Compound & System & Functional & Remark & Result \\
\hline
OH- and NH-covered beta-phase Si$_3$N$_4$(0001) (6.0 and 6.0 per nm², respectively) & N atom (in C8H25N4Zr; bonded to H, 2 C and Zr) of reacted Zr(NMe2)4 (turned into C8H25N4Zr (with H from the slab, on O)), surface coverage 0.67 nm⁻² & r²SCAN+rVV10 & the surface is metastable, as it has a lower form; other products may be lower & bond length d(N-H) 1.02 angstrom; bond length d(N-C) 1.48 angstrom; bond length d(N-Zr) 2.38 angstrom; height above the topmost non-hydrogen atom of the adsorbate-free surface 1.8 angstrom \\
bare GaAs(110) & N atom (in H3N2; bonded to H and N, and to Ga of the surface) of the adsorbed product of the step N2H4 → NHNH2* + H* (N2H4 dissociates at a bond to H), coverage 0.74 per nm² & r²SCAN+rVV10 & the product may have lower forms & bond length d(N-H) 1.02 angstrom; N-N bond distance 1.47 angstrom; adsorbate–surface N–Ga bond length 1.95 angstrom; height above the topmost non-hydrogen atom of the adsorbate-free surface 1.2 angstrom \\
α-cristobalite SiO$_2$(101) with 4.9 Q³ silanols/nm² & N atom (in C7H14HfN3; bonded to H, N and Hf; accepting an H bond from O, donating an H bond to O) of the adsorbed product of the step O-Hf(C5H5)(NMe2)2* + N2H4 → O-Hf(C5H5)(NMe2)(NHNH2)* + HNMe2 (earlier: HfCp(NMe2)3 binds at O-H and loses NMe2 as HNMe2), surface coverage 0.61 nm⁻² & r²SCAN+rVV10 & the product may have lower forms & bond length d(N-H) 1.02 angstrom; N-N bond distance 1.44 angstrom; bond length d(N-Hf) 2.07 angstrom; H···A distance as acceptor A in O–H···A 1.69 angstrom; H···A contact length of the donated hydrogen bond (A = O) 2.15 angstrom; height above the topmost non-hydrogen atom of the adsorbate-free surface 1.2 angstrom \\